Calculations on SnGeTe2 [P4/mmm] with SCAN+rVV10 (remark: doubtful: the cell and its end members may not have kept one structure) yield a mixing energy relative to SnTe and GeTe in the Fm-3m structure of 27.66 meV/atom.